Ag$_2$F$_6$Fe (space group P4$_2$/m) by r²SCAN+U => misfit strain for the best symmetry-preserving match to Fe(001) 0.1 %
cubic perovskite CoF$_3$K by DFT-r2SCAN => misfit strain for the best symmetry-preserving match to Fe(001) 0.1 %, minimum matching area on Fe(001) within 2% lattice mismatch 16 Å², epitaxial strain on Fe(001) (best simple match) 0.1 %
Mn3SiH (space group P4mm) by DFT-r2SCAN => misfit strain for the best symmetry-preserving match to Fe(001) 11.3 %, minimum matching area on Fe(001) within 2% lattice mismatch 66 Å², misfit strain for the best simple symmetry-preserving match to Fe(001) 11.3 %, epitaxial strain on Fe(001) (best simple match) 6.1 %
LaMn$_2$Si$_2$ (space group I4/mmm) by DFT-r2SCAN => misfit strain for the best symmetry-preserving match to Fe(001) 3.4 %, minimum matching area on Fe(001) within 2% lattice mismatch 140 Å², misfit strain for the best simple symmetry-preserving match to Fe(001) 3.4 %, epitaxial strain on Fe(001) (best simple match) 3.4 %
Mn2NdSi2 (space group I4/mmm, #139) by DFT-r2SCAN => misfit strain for the best symmetry-preserving match to Fe(001) 1.7 %, minimum matching area on Fe(001) within 2% lattice mismatch 16 Å², misfit strain for the best simple symmetry-preserving match to Fe(001) 1.7 %, epitaxial strain on Fe(001) (best simple match) 1.7 %
tetragonal LiMnO2 (space group I41/amd) by r²SCAN+U => misfit strain for the best symmetry-preserving match to Fe(001) 1.4 %
CoFLaO$_2$ (space group P4/mmm) by DFT-r2SCAN => misfit strain for the best symmetry-preserving match to Fe(001) 2.6 %, minimum matching area on Fe(001) within 2% lattice mismatch 140 Å², epitaxial strain on Fe(001) (best simple match) 2.6 %
As$_2$BaFe$_2$ (space group I4/mmm) by DFT-r2SCAN => misfit strain for the best symmetry-preserving match to Fe(001) 0.4 %, minimum matching area on Fe(001) within 2% lattice mismatch 16 Å², epitaxial strain on Fe(001) (best simple match) 0.4 %
BaFe$_2$P$_2$ (space group I4/mmm) by DFT-r2SCAN => misfit strain for the best symmetry-preserving match to Fe(001) 4.0 %, minimum matching area on Fe(001) within 2% lattice mismatch 74 Å², epitaxial strain on Fe(001) (best simple match) 4.0 %
CaMn$_2$Si$_2$ (space group I4/mmm) by DFT-r2SCAN => misfit strain for the best symmetry-preserving match to Fe(001) 1.2 %, minimum matching area on Fe(001) within 2% lattice mismatch 16 Å², misfit strain for the best simple symmetry-preserving match to Fe(001) 1.2 %, epitaxial strain on Fe(001) (best simple match) 1.2 %
BaFe$_2$LaO$_5$ (space group P4/mmm) by DFT-r2SCAN => misfit strain for the best symmetry-preserving match to Fe(001) 2.1 %, minimum matching area on Fe(001) within 2% lattice mismatch 140 Å², misfit strain for the best simple symmetry-preserving match to Fe(001) 2.1 %, epitaxial strain on Fe(001) (best simple match) 2.1 %
Ba$_2$CuO$_6$Te (space group I4/mmm) by DFT-r2SCAN => misfit strain for the best symmetry-preserving match to Fe(001) 2.6 %, minimum matching area on Fe(001) within 2% lattice mismatch 205 Å², misfit strain for the best simple symmetry-preserving match to Fe(001) 2.6 %, epitaxial strain on Fe(001) (best simple match) 2.6 %
Mn6Co4Al5 (space group I4/mmm) by DFT-r2SCAN => misfit strain for the best symmetry-preserving match to Fe(001) 2.0 %, minimum matching area on Fe(001) within 2% lattice mismatch 131 Å², epitaxial strain on Fe(001) (best simple match) 2.0 %